{"formula": "BaLa4Ti4O15", "sg": "P3c1", "xc": "r²SCAN", "electron DOS effective mass [m_e]": 11, "effective density of states in the conduction band at 300 K [cm⁻³]": 9.2e+20, "gap to the next-higher conduction band [eV]": 0.00, "effective mass of holes [m_e]": 6.4, "hole density-of-states effective mass [m_e]": 12, "valence-band effective DOS at 300 K [cm⁻³]": 1e+21}